{"formula": "rhombohedral molybdenum disulfide", "case": "As_Mo", "xc": "DD-RSH-CAM", "remark": "this method missed its lab check", "(-1/0) level relative to the valence band maximum [eV]": 0.17, "(-1/0) level's depth below the conduction band minimum [eV]": 1.21}
{"formula": "reaction tmeda* → CH3N(CH3)CH2CHN(CH3)CH3* + H* on Co(0001)", "case": "tmeda: tetramethylethylenediamine", "xc": "RPBE//rev-vdW-DF2", "remark": "the reactant is unbound in this method, so this means little", "activation energy from the adsorbed reactant [eV]": 0.61}
{"formula": "Pt(111) surface with an adatom", "case": "reaction Pt* + 2 HCl(g) + 2 NH3(g) → PtCl2(NH3)2(g) + H2(g) at the added Pt atom (originally bonded to 3 Pt), 1.67 nm^2 surface supercell", "xc": "rev-vdW-DF2//r2SCAN+rVV10", "remark": "not checked against measurements; its electronic state is in doubt; r2SCAN+rVV10's magnetism here may be an artefact", "energy change of the overall reaction per etched atom [eV]": -1.76}
{"formula": "reaction Al(acac)(CH3)* → Al(acac)* + CH3* on Al/Ir-terminated IrAl(110)", "case": "acac: acetylacetonate", "xc": "r2SCAN+rVV10//rev-vdW-DF2", "remark": "the same calculation in rev-vdW-DF2 missed its lab check", "activation energy from the adsorbed reactant [eV]": 0.84}
{"formula": "otherwise H-covered Si(110)", "case": "reaction Ge2H6(g) → GeH3* + GeH3* (dissociative adsorption) at two bonded surface atoms (bare Ge and bare Ge), 1.25 nm² cell", "xc": "transition-state theory on HSE06-D3(BJ)//r2SCAN+rVV10", "remark": "r2SCAN+rVV10 missed its lab check on barriers", "log10 k (s⁻¹) for barrier crossing from the adsorbed state, 800 °C": 9.1, "log10 k (s⁻¹) for barrier crossing from the adsorbed state, 1000 °C": 9.6}
{"formula": "isolated neutral P–Nb atom pair", "case": "lowest potential curve found, separated-atom asymptote set to zero", "xc": "scalar-relativistic CCSD(T)", "remark": "not checked against measurements", "pair potential V(r) at r = 0.6 Å [eV]": 665.4, "pair potential V(r) at r = 0.7 Å [eV]": 410.8, "pair potential V(r) at r = 0.8 Å [eV]": 265.2, "pair potential V(r) at r = 0.9 Å [eV]": 172.1, "pair potential V(r) at r = 1 Å [eV]": 110.4, "pair potential V(r) at r = 1.1 Å [eV]": 70.20}
{"formula": "gaseous Ir(NH2)⁺", "case": "quartet, cation of: amidoiridium", "xc": "r2SCAN-D4//ωB97X-D3(BJ)", "remark": "the doublet is spin-contaminated, so the true gap may differ much", "electronic energy difference E(doublet) − E(quartet) [eV]": 0.16}
{"formula": "α2-trititanium aluminide", "xc": "rev-vdW-DF2", "minimum Al-Ti distance [Å]": 2.828, "minimum Ti-Ti distance [Å]": 2.807}
{"formula": "amorphous In-Ga-Zn-O (In:Ga:Zn = 1:3:2)", "case": "O atom (of a hydroxyl; neighbours Ga at 1.86 Å (which has 4 O), Ga at 1.87 Å (4 O); H at 1.046 Å; 1.05 Å from the defect) at interstitial H (charge -1; as a hydroxyl; nearest metals Ga at 2.4 Å, Ga at 2.4 Å, In at 2.6 Å, In at 2.6 Å and Ga at 3.0 Å)", "xc": "LAK on r2SCAN geometries", "remark": "such values missed their lab check; a learned potential made the glass; it may ionize in a larger cell; metals trap two of the electrons, and in HSE06 such forms are almost never as stable as charge +1", "¹⁷O quadrupolar coupling constant C_Q [MHz]": 5.30, "η (EFG)": 0.21}
{"formula": "uncovered (111) face of iridium", "case": "surface Ir atom (bonded to 9 Ir, and to Sn of the adsorbate; level with the adsorbate-free surface's top heavy atom; one of 2 alike) beside intact adsorbed Sn(NMe2)4, θ = 0.98 nm⁻²", "xc": "RPBE ΔSCF on r2SCAN+rVV10 geometries", "remark": "its lab check passed, but had no case like this; partly dissociated, with a bond stretched by over 18%; at best metastable, as a reacted form is lower", "Ir 4f7/2 binding energy (referenced to the Fermi level, calibrated to one measured line) [eV]": 60.31, "binding energy offset of the iridium 4f7/2 photoemission peak from the substrate's own peak [eV]": -0.50}
{"formula": "α-alumina", "sg": "R-3c", "case": "Zn_i, charge state +2, free-carrier scattering neglected, defect concentration 1 × 10²⁰ cm⁻³, directionally averaged", "xc": "r2SCAN + T-matrix and Boltzmann transport", "remark": "this method missed its lab check on dopants that give free carriers; the defect's scattering is probably a little low", "lattice thermal conductivity at 300 K with a boundary scattering length of 20 nm [W/mK]": 10.4, "lattice thermal conductivity at 300 K with a boundary scattering length of 100 nm [W/mK]": 16.3, "lattice thermal conductivity at 300 K with a boundary scattering length of 1000 nm [W/mK]": 24.0}
{"formula": "Si-substituted Pbca ZrO2 (antipolar orthorhombic), Si/(all cations) = 6.25%", "case": "epitaxial constraint: polar phase (001), biaxial strain +3%, orientation of lowest energy for this phase, 1 SQS, Zr30Si2O64", "xc": "r2SCAN+rVV10", "average Bader charge per Si atom [e]": 3.27, "average Bader charge per Zr atom [e]": 2.69, "average Bader charge per O atom [e]": -1.36}
{"formula": "missing nitrogen atom near the interface of Al0.25Ga0.75N coherently grown on GaN(0001)", "case": "6.0-Å depth in Al0.25Ga0.75N relative to interface 1, where Al0.25Ga0.75N meets the (0001) Ga-face of GaN, 1 bonds to Al and 3 to Ga", "xc": "HISS", "remark": "one site in one model; the same calculation in HSE06 missed its lab check", "effective correlation energy U for defect charge q = +2 [eV]": -0.19, "effective correlation energy U for defect charge q = +1 [eV]": 2.81, "effective correlation energy U for defect charge q = 0 [eV]": 0.17}
{"formula": "2H-tungsten diselenide", "case": "N_Se-N_Se, polytype 2H, measured unit-cell dimensions, charge q = 0", "xc": "r2SCAN meta-GGA", "remark": "such values missed their lab check, which had only other elements", "Se 3d BE(defective) − BE(pristine), initial state only, 3-atom mean for the lower-valued of 2 kinds of site at 4.3 Å from the defect centre [eV]": -0.06, "initial-state Se 3d core-level binding energy shift relative to the pristine crystal for an atom 4.3 Å from the defect center (higher value of 2 inequivalent site types at that distance) [eV]": -0.02, "initial-state chemical shift of the selenium 3d binding energy for one atom 4.9 Å from the centre of the defect, referenced to the perfect lattice [eV]": -0.03}
{"formula": "OH-terminated hexagonal La2O3(0001) at a coverage of 10.0 OH nm⁻²", "case": "reaction OH* + aniline → NHPh* + H2O, simulation cell cross-section 1.20 nm²", "xc": "ωB97M-V//r2SCAN+rVV10", "remark": "not checked against measurements; the slab has a lower form; the surface has many forms, and lower ones may exist", "reaction energy before product desorption, relative to the separated reactants [eV]": -0.64, "reaction energy to the fully separated products, referenced to the separated reactants [eV]": 0.64, "desorption energy of the gaseous by-product [eV]": 1.28}
{"formula": "N(CH3)2* → CH3NCH2* + H* on Ru(0001)", "xc": "optB88-vdW//rev-vdW-DF2", "remark": "the same calculation in rev-vdW-DF2 missed its lab check", "activation energy from the adsorbed reactant [eV]": 0.49}
{"formula": "a-InGaZnO4 with OH coverage of 6.9 nm⁻²", "case": "surface Ga atom (bonded to 4 O, and to N of the adsorbate; 2.3 Å below the adsorbate-free surface's top heavy atom) beside intact adsorbed HNMe2, θ = 0.86 nm⁻²", "xc": "PBEsol ΔSCF on r2SCAN+rVV10 geometries", "remark": "its lab check passed, but had no case like this; one small patch, and a learned potential made the glass; the surface is metastable, as it has a lower form", "binding energy offset of the gallium 2p3/2 photoemission peak from the substrate's own peak [eV]": 0.45}
{"formula": "Zr2InC MAX phase", "case": "DFT-r2SCAN optimised crystal structure", "xc": "LAK", "areal ballistic conductance for transport normal to the (0001) plane [×10¹⁵ S/m²]": 0.134, "areal ballistic conductance for transport normal to the (10-10) plane [×10¹⁵ S/m²]": 0.421, "areal ballistic conductance for transport normal to the (11-20) plane [×10¹⁵ S/m²]": 0.400, "areal ballistic conductance for transport normal to the (10-11) plane [×10¹⁵ S/m²]": 0.417}
{"formula": "pristine C54-TiSi2(001)", "case": "MoO2Cl2 adsorbed on a full inhibitor layer of acetylacetone (enol) (bound by Hacac → C5H7O2* + H*; 2.6 per nm²), less one molecule per cell,, simulation cell cross-section 1.57 nm²", "xc": "optB88-vdW//r2SCAN+rVV10", "remark": "not checked against measurements; the slab has a lower form", "energy change on adsorption of the intact molecule (negative if bound) [eV]": -4.12}
{"formula": "tetragonal Hf0.5Zr0.5O2 in P42/nmc with Gd at 6.25% and Ce at 3.12% of the cation sites and O vacancies at 1.56% of the O sites for charge neutrality", "case": "relaxed lattice parameters and positions (zero stress), one Zr15Hf14Gd2CeO63 SQS, no configurational averaging", "xc": "HSE06 on r2SCAN+rVV10 geometries", "remark": "the same calculation in r2SCAN+rVV10 missed its lab check", "relative energy with respect to the ferroelectric Pca2_1 phase [meV per formula unit]": 15.7}
{"formula": "As1 In4 P3", "sg": "P-43m", "case": "N_P, ordered phase of the alloy", "xc": "DD-RSH-CAM", "nearest-neighbor N-In distance (charge state 0) [Å]": 2.24, "N displacement from the ideal lattice site, charge state 0 [Å]": 0.00}
{"formula": "NH2/NH-terminated amorphous Si3N4 (4.3 NH2/nm², 4.3 NH/nm²)", "case": "reaction [CH2O3S]H* + RuO4 → [CH2O3S]ORuO2(OH)* at a full inhibitor layer of methanesulfonic acid (bound by MeSO3H + NH2* → CH3SO3* + NH3; 3.4 per nm²), less one molecule per cell,, simulation cell cross-section 1.16 nm²", "xc": "HSE06-D3(BJ)//r2SCAN+rVV10", "remark": "not checked against measurements; its edge-sharing tetrahedra may be unusually reactive; one patch of a glass that a learned potential made; the slab has a lower form", "reaction energy before product desorption, relative to the separated reactants [eV]": -1.78}
{"formula": "amorphous In-Ga-Zn-O (In:Ga:Zn = 1:1:2)", "case": "O atom (neighbours Ga at 1.83 Å (which has 3 O), Ga at 1.86 Å (4 O), Zn at 2.05 Å (4 O); 2.79 Å from the defect) at an O vacancy (charge +1; the missing O was bonded to 1 Ga and 3 Zn; nearest metals Ga at 1.8 Å, Zn at 2.1 Å, Zn at 2.2 Å, Zn at 2.2 Å and In at 2.9 Å)", "xc": "HSE06 on r2SCAN geometries", "remark": "not checked against measurements; a learned potential made the glass; it may ionize in a larger cell; this form is never the stable one in HSE06", "one-third of the trace of the ¹⁷O hyperfine tensor [MHz]": -58.1, "principal ¹⁷O hyperfine coupling constant of smallest magnitude [MHz]": -46.9, "principal ¹⁷O hyperfine coupling constant of intermediate magnitude [MHz]": -47.1, "principal ¹⁷O hyperfine coupling constant of largest magnitude [MHz]": -80.2}
{"formula": "gas-phase dissociative ionization e⁻ + GeHMe2 → GeHMe⁺ + CH3 + 2 e⁻", "xc": "CCSD(T)//ωB97X-D3(BJ)", "remark": "not checked against measurements", "thermochemical onset at 0 K [eV]": 10.57}
{"formula": "TiN(111), with a full layer of O in the places of the next N, and H on one O in three", "case": "Cl atom (in Cl3Hf; bonded to Hf; one of 3 alike) of the adsorbed product of the step O-H* + HfCl4 → O-HfCl3* + HCl, coverage 1.08 per nm²", "xc": "r2SCAN ΔSCF on r2SCAN+rVV10 geometries", "remark": "its lab check passed, but had no case like this; an idealized termination; the product may have lower forms", "Cl 2p3/2 binding energy (referenced to the Fermi level, calibrated to one measured line) [eV]": 198.57}
{"formula": "magnesium aluminate spinel", "case": "Na_Al", "xc": "r2SCAN meta-GGA", "Bader charge on Na for defect charge state q = -2 [e]": 0.84}
{"formula": "gas-phase dissociative ionization e⁻ + CoMe(CO)3 → CoMe(CO)2 + CO⁺ + 2 e⁻", "xc": "PBE0-D3(BJ)//ωB97X-D3(BJ)", "remark": "not checked against measurements; the double hybrid and the other functionals disagree; a ground state's spin is unsure", "thermochemical onset at 0 K [eV]": 15.04}
{"formula": "the reaction AlHI* → AlH* + I* on Al/Ni-terminated NiAl(110)", "xc": "rev-vdW-DF2", "remark": "this method puts whole depositions too far uphill", "reaction energy with each species adsorbed separately [eV]": 0.02}
{"formula": "ZrAl", "sg": "Cmcm", "xc": "PBEsol + defect scattering theory", "remark": "not checked against measurements", "residual resistivity per at.% excess Zr in the dilute limit, with Zr_Al antisite defects [μΩ-cm]": 40.5, "residual resistivity per at.% excess Al in the dilute limit, with Al_Zr antisite defects [μΩ-cm]": 39.4}
{"formula": "w-GaN:Nd with Nd at 16.7% of cation sites", "case": "relaxed lattice parameters and positions (zero stress), one Ga40Nd8N48 SQS, no configurational averaging", "xc": "DFT (PBEsol)", "remark": "not checked against measurements", "a-axis lattice parameter [Å]": 3.306, "unit-cell dimension along the c axis [Å]": 5.301}
{"formula": "amorphous SiO2 with 4.1 Si-CH3 per nm²", "case": "recoil ejection of H from the surface, 1.45 nm² slab at 0 K, outermost H launched along the outward normal, 1 bond to substrate C", "xc": "r2SCAN+rVV10 on r2SCAN geometries", "remark": "not checked against measurements; a learned potential made the glass", "unrelaxed binding energy of H (cost of removal as a neutral atom, all atoms fixed) [eV]": 4.82}
{"formula": "hydroxylated monoclinic ZrO2(001) surface (7.5 bridging OH/nm²)", "case": "surface O atom (bonded to 2 Zr, and to Mo of the adsorbate; 0.2 Å below the adsorbate-free surface's top heavy atom) beside the adsorbed product of the step O-H* + MoO2Cl2 → O-MoO2Cl* + HCl, θ = 0.93 nm⁻²", "xc": "PBEsol ΔSCF on r2SCAN+rVV10 geometries", "remark": "its lab check passed, but had no case like this; the product may have lower forms", "O 1s XPS peak position on a binding-energy scale zeroed at the adsorbate-free surface's vacuum level and calibrated with one measured line [eV]": 535.76, "binding energy offset of the oxygen 1s photoemission peak from the substrate's own peak [eV]": 0.63}